{"compound": "BaLi2SiO4", "space_group": "I-42m, #121", "system": "+1% equibiaxial strain in (100)", "method": "B3PW91", "energy at which optical absorption first reaches 10 per micrometre [eV]": 7.862, "spectral reflectance at 589 nm [%]": 6.558, "refractive index at 589 nm": 1.688, "k (589 nm)": 0.000, "refractive index at 193 nm": 1.901, "k (193 nm)": 0.000}
{"compound": "MgCaGe", "space_group": "P-62m, #189", "method": "PBE0", "remark": "doubtful: the run may have ended in a false, metastable or unconverged electronic or spin state", "energy at which optical absorption first reaches 10 per micrometre [eV]": 1.731, "spectral reflectance at 589 nm [%]": 59.03, "refractive index at 589 nm": 5.749, "k (589 nm)": 3.252, "refractive index at 193 nm": 0.985, "k (193 nm)": 1.932}
{"compound": "CsBrF6", "space_group": "R-3m", "system": "on the lattice of CsClF6", "method": "SCAN0", "energy at which optical absorption first reaches 10 per micrometre [eV]": 6.189, "spectral reflectance at 589 nm [%]": 6.117, "refractive index at 589 nm": 1.657, "k (589 nm)": 0.000, "refractive index at 193 nm": 3.015, "k (193 nm)": 1.144}
{"compound": "AlInZn3Se6", "space_group": "R3, #146", "system": "-1.5% equibiaxial strain in (0001)", "method": "HSE06", "energy at which optical absorption first reaches 10 per micrometre [eV]": 3.833, "spectral reflectance at 589 nm [%]": 19.29, "refractive index at 589 nm": 2.566, "k (589 nm)": 0.000, "refractive index at 193 nm": 2.508, "k (193 nm)": 1.768}
{"compound": "Pb3MgS3Se", "space_group": "R3m, #160", "system": "+3% equibiaxial strain in (0001)", "method": "TASK", "energy at which optical absorption first reaches 10 per micrometre [eV]": 3.059, "spectral reflectance at 589 nm [%]": 28.31, "refractive index at 589 nm": 3.274, "k (589 nm)": 0.038, "refractive index at 193 nm": 1.113, "k (193 nm)": 1.797}
{"compound": "4H-SnS2", "system": "+2% strain along the [11-20] axis, no transverse cell relaxation", "lab value": "unstrained SnS2 (P-3m1): refractive index = 2.85 (in the basal plane)", "method": "r2SCAN", "energy at which optical absorption first reaches 10 per micrometre [eV]": 3.035, "spectral reflectance at 589 nm [%]": 24.20, "refractive index at 589 nm": 2.937, "k (589 nm)": 0.018, "refractive index at 193 nm": 2.455, "k (193 nm)": 2.269}
{"compound": "Ba2OTe", "space_group": "P4/nmm, #129", "method": "HSE06", "energy at which optical absorption first reaches 10 per micrometre [eV]": 3.664, "spectral reflectance at 589 nm [%]": 15.35, "refractive index at 589 nm": 2.288, "k (589 nm)": 0.000, "refractive index at 193 nm": 1.869, "k (193 nm)": 1.368}
{"compound": "ZnSc2GeO5", "space_group": "P3m1, #156", "method": "r2SCAN+rVV10", "energy at which optical absorption first reaches 10 per micrometre [eV]": 2.978, "spectral reflectance at 589 nm [%]": 19.19, "refractive index at 589 nm": 2.559, "k (589 nm)": 0.000, "refractive index at 193 nm": 2.352, "k (193 nm)": 1.236}
{"compound": "Li9NSe3", "space_group": "Pm-3m, #221", "method": "HSE06", "energy at which optical absorption first reaches 10 per micrometre [eV]": 4.724, "spectral reflectance at 589 nm [%]": 13.82, "refractive index at 589 nm": 2.183, "k (589 nm)": 0.000, "refractive index at 193 nm": 2.836, "k (193 nm)": 1.916}
{"compound": "PtRaCl6", "space_group": "R-3m, #166", "system": "+1.5% equibiaxial strain in (0001)", "method": "PBEsol", "energy at which optical absorption first reaches 10 per micrometre [eV]": 2.318, "spectral reflectance at 589 nm [%]": 23.16, "refractive index at 589 nm": 2.838, "k (589 nm)": 0.212, "refractive index at 193 nm": 1.865, "k (193 nm)": 0.336}
{"compound": "AlGa3Se3S", "space_group": "P3m1, #156", "system": "pressurized to 4.5 GPa", "method": "TPSSh", "energy at which optical absorption first reaches 10 per micrometre [eV]": 3.440, "spectral reflectance at 589 nm [%]": 23.85, "refractive index at 589 nm": 2.909, "k (589 nm)": 0.001, "refractive index at 193 nm": 2.407, "k (193 nm)": 2.515}
{"compound": "RuMgO4", "space_group": "I4_1/amd, #141", "method": "r2SCAN", "energy at which optical absorption first reaches 10 per micrometre [eV]": 1.245, "spectral reflectance at 589 nm [%]": 15.87, "refractive index at 589 nm": 2.305, "k (589 nm)": 0.188, "refractive index at 193 nm": 1.684, "k (193 nm)": 1.093}
{"compound": "Hf3SnPb2O9", "space_group": "Cmmm, #65", "method": "HSE06", "energy at which optical absorption first reaches 10 per micrometre [eV]": 4.025, "spectral reflectance at 589 nm [%]": 18.33, "refractive index at 589 nm": 2.498, "k (589 nm)": 0.000, "refractive index at 193 nm": 2.618, "k (193 nm)": 1.521}
{"compound": "InCsSe", "space_group": "P4/nmm, #129", "method": "HSE06", "energy at which optical absorption first reaches 10 per micrometre [eV]": 2.559, "spectral reflectance at 589 nm [%]": 23.37, "refractive index at 589 nm": 2.809, "k (589 nm)": 0.391, "refractive index at 193 nm": 1.062, "k (193 nm)": 1.175}
{"compound": "BiSrCs", "space_group": "P4/nmm, #129", "method": "r2SCAN", "energy at which optical absorption first reaches 10 per micrometre [eV]": 2.096, "spectral reflectance at 589 nm [%]": 30.17, "refractive index at 589 nm": 3.362, "k (589 nm)": 0.480, "refractive index at 193 nm": 0.971, "k (193 nm)": 0.951}
{"compound": "Sn3Cl2Br4", "space_group": "P-3m1, #164", "method": "LDA", "energy at which optical absorption first reaches 10 per micrometre [eV]": 2.928, "spectral reflectance at 589 nm [%]": 22.36, "refractive index at 589 nm": 2.793, "k (589 nm)": 0.042, "refractive index at 193 nm": 0.842, "k (193 nm)": 1.805}
{"compound": "8H-SiC", "space_group": "P63mc", "lab value": "SiC (phase not stated): refractive index = 2.65 (visible)", "method": "r2SCAN", "energy at which optical absorption first reaches 10 per micrometre [eV]": 5.067, "spectral reflectance at 589 nm [%]": 20.38, "refractive index at 589 nm": 2.646, "k (589 nm)": 0.000, "refractive index at 193 nm": 3.974, "k (193 nm)": 1.087}
{"compound": "chalcopyrite CuBSe2", "system": "-1.5% equibiaxial strain in (001)", "method": "HSE06", "energy at which optical absorption first reaches 10 per micrometre [eV]": 3.657, "spectral reflectance at 589 nm [%]": 23.21, "refractive index at 589 nm": 2.859, "k (589 nm)": 0.000, "refractive index at 193 nm": 2.224, "k (193 nm)": 1.909}
{"compound": "CaHF", "space_group": "P4/nmm, #129", "method": "DSH", "energy at which optical absorption first reaches 10 per micrometre [eV]": 6.878, "spectral reflectance at 589 nm [%]": 5.065, "refractive index at 589 nm": 1.581, "k (589 nm)": 0.000, "refractive index at 193 nm": 1.921, "k (193 nm)": 0.030}
{"compound": "BaPb2Te3", "space_group": "P-3m1", "system": "+1% biaxial strain in the (0001) plane", "method": "HSE06", "energy at which optical absorption first reaches 10 per micrometre [eV]": 2.369, "spectral reflectance at 589 nm [%]": 37.87, "refractive index at 589 nm": 4.197, "k (589 nm)": 0.097, "refractive index at 193 nm": 0.898, "k (193 nm)": 1.365}
{"compound": "CuAl3In2Se8", "space_group": "P-4", "method": "r2SCAN", "energy at which optical absorption first reaches 10 per micrometre [eV]": 2.829, "spectral reflectance at 589 nm [%]": 23.20, "refractive index at 589 nm": 2.837, "k (589 nm)": 0.232, "refractive index at 193 nm": 2.340, "k (193 nm)": 1.988}
{"compound": "Sr2AgO2I", "space_group": "R-3m", "system": "on the lattice of Sr2AgO2Br", "method": "HSE06", "energy at which optical absorption first reaches 10 per micrometre [eV]": 4.374, "spectral reflectance at 589 nm [%]": 11.51, "refractive index at 589 nm": 2.027, "k (589 nm)": 0.000, "refractive index at 193 nm": 1.822, "k (193 nm)": 0.491}
{"compound": "Bi2Ca2Sr2Se", "space_group": "I4/mmm, #139", "system": "pressurized to 1 GPa", "method": "OFR2", "energy at which optical absorption first reaches 10 per micrometre [eV]": 1.496, "spectral reflectance at 589 nm [%]": 39.50, "refractive index at 589 nm": 3.920, "k (589 nm)": 1.308, "refractive index at 193 nm": 0.907, "k (193 nm)": 1.365}
{"compound": "AgC4P3", "space_group": "Ima2, #46", "method": "HSE06+D3(BJ)", "energy at which optical absorption first reaches 10 per micrometre [eV]": 0.988, "spectral reflectance at 589 nm [%]": 31.02, "refractive index at 589 nm": 2.296, "k (589 nm)": 1.565, "refractive index at 193 nm": 1.233, "k (193 nm)": 0.784}